compound, case, method, remark, "Co 2p3/2 core ionization energy (relative to the vacuum level of the surface with no adsorbate, calibrated using one experimental peak) [eV]"
"Al₂O₃(0001) (α phase, clean surface)", "Co atom (in C11H10Co2O5; bonded to 4 C and Co, and to O of the surface) of the adsorbed product of the step CCTBA → CO* + C11H10Co2O5* (CCTBA dissociates at its Co-C bond), areal coverage of 0.73 per square nanometer", r2SCAN ΔSCF on r2SCAN+rVV10 geometries, "its lab check passed, but had no case like this; its calibration, in a metal, may not carry over; the product may have lower forms; less sure for a transition metal in a compound", 785.53
AlN(10-10) (clean surface), "Co atom (in C12H10Co2O6; bonded to 5 C, and to Al of the surface) of reacted dicobalt hexacarbonyl tert-butylacetylene (rearranged), areal coverage of 0.59 per square nanometer", HSE06 ΔSCF on r2SCAN+rVV10 geometries, "its lab check passed, but had no case like this; its calibration, in a metal, may not carry over; other products may be lower; less sure, as electrons probably drifted into a level that the hole pulls down; less sure for a transition metal in a compound", 785.84